Calculated properties

Q: What does HSE06 on r2SCAN geometries give for Mg on Al's site at the As core of the 90° Shockley partial in AlAs (F-43m) (Burgers vector 1/6⟨112⟩, line along ⟨110⟩, glide plane (111), core structure: glide set, with the double-period reconstruction, one defect per 16.1 Å of line) (remark: the same calculation in r2SCAN missed its lab check in Si; includes the potential of a charged line, which depends on the cell)?
A: The binding energy to the dislocation (positive = attractive) at a Fermi level 0.77 eV above the VBM is 0.83 eV and the binding energy to the dislocation (positive = attractive) at a Fermi level 1.45 eV above the VBM is 0.83 eV.

Q: What does RPBE on PBEsol geometries give for substitutional Fe on the W site at the 1/2⟨111⟩ 71° mixed dislocation in tungsten (Im-3m) (Burgers vector 1/2⟨111⟩, line along ⟨111⟩, glide plane (110), one defect per 8.2 Å of line) (remark: the same calculation in r2SCAN missed its lab check)?
A: The dislocation binding energy Eb (Eb > 0 means attraction) is 1.04 eV.

Q: What does DFT-r2SCAN give for substitutional N on the S site at a perfect screw dislocation in zinc sulfide (F-43m) (Burgers vector 1/2⟨110⟩, line along ⟨110⟩, core structure: shuffle set, in the middle of a six-membered ring, one defect per 15.2 Å of line) (remark: this method missed its lab check in Si)?
A: The defect–dislocation interaction energy at defect charge q = -1, with attraction counted as positive is 0.25 eV and the defect–dislocation interaction energy at defect charge q = 0, with attraction counted as positive is 0.33 eV.

Q: What does dielectric-dependent r2SCAN hybrid on r2SCAN geometries give for Zn dopant on the Ga sublattice at the P-core Lomer dislocation (pure edge) in gallium phosphide (F-43m) (Burgers vector 1/2⟨110⟩, line along ⟨110⟩, glide plane (001), core structure: 5/7 ring, one defect per 15.4 Å of line) (remark: the same calculation in r2SCAN missed its lab check in Si; includes the potential of a charged line, which depends on the cell; the crystal between the cell's cores is strongly sheared)?
A: The defect–dislocation interaction energy at defect charge q = -1, with attraction counted as positive is 0.82 eV.

Q: What does DFT-r2SCAN give for C vacancy at the C-type core of the Frank partial of vacancy character in silicon carbide (P6_3mc) (4H polytype, Burgers vector 1/4[0001], line along ⟨11-20⟩, fault plane (0001), lowest core structure found, one defect per 12.3 Å of line) (remark: this method missed its lab check in Si; may include the metastable core's own relaxation)?
A: The binding energy to the dislocation (positive = attractive) at a Fermi level 0.57 eV above the VBM is 3.46 eV and the binding energy to the dislocation (positive = attractive) at a Fermi level 1.74 eV above the VBM is 4.68 eV.

Q: What does RPBE give for Bi substituting for Co at the basal ⟨a⟩ edge dislocation in cobalt (P6_3/mmc) (Burgers vector 1/3⟨11-20⟩, line along ⟨1-100⟩, glide plane (0001), one defect per 8.7 Å of line) (remark: the same calculation in r2SCAN missed its lab check in other metals)?
A: The dislocation binding energy Eb (Eb > 0 means attraction) is 0.89 eV.

Task: estimate the r2SCAN on PBEsol geometries result for interstitial He at the dislocation whose line lies at 60° to its 1/2⟨110⟩ Burgers vector in platinum (Fm-3m) (Burgers vector 1/2⟨110⟩, line along ⟨110⟩, glide plane (111), one defect per 8.3 Å of line) (remark: this method missed its lab check in other metals).
Answer: dislocation binding energy Eb (Eb > 0 means attraction) 2.48 eV

Q: What does DFT-r2SCAN give for Si on Ga's site at the Sb core of the 90° Shockley partial in GaSb (F-43m) (Burgers vector 1/6⟨112⟩, line along ⟨110⟩, glide plane (111), core structure: glide set, with the double-period reconstruction, one defect per 17.3 Å of line) (remark: this method missed its lab check in Si; the core shifts or is rebuilt, so it depends on the defects' spacing; includes the potential of a charged line, which depends on the cell)?
A: The binding energy to the dislocation (positive = attractive) for a mid-gap Fermi level, charge state -1 at the core and +1 in the bulk is 0.43 eV and the defect–dislocation interaction energy at defect charge q = +1, with attraction counted as positive is 0.04 eV.